We ran rigid-ion Morse (force field) on rutile GeO2 (P42/mnm) (+0.8% uniaxial strain along [100]) and found that its lowest zone-centre optic mode frequency (negative when imaginary) is 218.1 cm⁻¹.